Calculated properties

r2SCAN+rVV10//rev-vdW-DF2 run on Si₃H₈* dissociation to SiH₃SiHSiH₃* and H* on the Ni/Si-terminated NiSi(111) surface at a preadsorbed CH₂CHCH₂ coverage of 1.7 nm⁻², in-plane cell area 1.16 nm² (remark: not checked against measurements) finished: reaction energy (each species adsorbed separately) = -1.51 eV
PBEsol run on Cl diffusion along the symmetrical [11̄0] tilt boundary (Σ = 3, (112) boundary plane) in body-centred cubic W (remark: the same calculation in r2SCAN missed its lab check; metastable, as the host can rebuild around the defect) finished: energy of the Cl interstitial or interstitialcy above the most stable state of Cl there = 1.92 eV
HSE06 (relaxed in HSE06) run on H interstitial in amorphous In-Ga-Zn-O (In:Ga:Zn = 5:1:6), E_F at the CBM, referenced to ½H₂ (remark: a learned potential made the glass; not checked against measurements) finished: standard deviation over sites of the formation energy (charge +1) = 0.20 eV
HSE06 run on tetragonal (P42/nmc) ZrO2 with Tm on 6.25% of the cation sites and compensating vacancies on 1.56% of the O sites, stress-free, one quasi-random Zr30Tm2O63 cell (remark: not checked against measurements; 4f levels left out) finished: calculated band gap (counting any defect levels) = 5.67 eV